gaseous MnCp(CO)(PH3)⁻, doublet, anion of: carbonyl(cyclopentadienyl)(phosphine)manganese by ωB97X-D3(BJ) -> shortest Mn-C distance (center to ligand) 1.750 Å, longest Mn-C distance (center to ligand) 2.221 Å, Mn-P distance 2.130 Å, C-Mn-Cp angle 138 degrees, C-Mn-P angle 87 degrees, Cp-Mn-P angle 134 degrees